Crystal; Case; Method; Wiberg bond order from Ba to F; Lowest Wiberg bond order from Ba to water; Highest Wiberg bond order from Ba to water; Wiberg bond order from Ba to hydroxide
aqueous-phase [BaF(OH)(H2O)4]; roughly pentagonal pyramidal, singlet; ωB97M-V/SMD//B3LYP-D4 with no outer waters; 0.06; 0.03; 0.04; 0.04